First-principles data

In-Ga-Zn oxide (amorphous, 3:2:1 metal atomic ratio), O atom (bonded to 2 In and 2 Ga; 3.66 Å from the defect) at an O vacancy holding one H (charge +1; as H on metal; the missing O was bonded to 1 In, 1 Ga and 1 Zn; nearest metals Ga at 1.8 Å, In at 2.1 Å, Zn at 2.3 Å, Ga at 3.1 Å and In at 3.7 Å); r2SCAN (remark: such values missed their lab check; a learned potential made the glass); quadrupole coupling C_Q of ¹⁷O 2.82 MHz; field-gradient asymmetry η 0.42